Calculated properties

Calculations on Rb$_3$Ag$_2$AuC$_6$N$_6$ (P-1, No. 2) with revPBE yield an energy of mixing from RbAuC2N2 and RbAgC2N2 in the R-3 structure of -0.645 meV/atom.

With PBE, we obtain for a substitutional Cl impurity at the N site (ClN) (site 3 of 3) in Zr$_6$CN$_3$ (R3, No. 146) (1 in 12) a density of states within about 0.4 eV of the Fermi level of 0.510 states/eV per atom.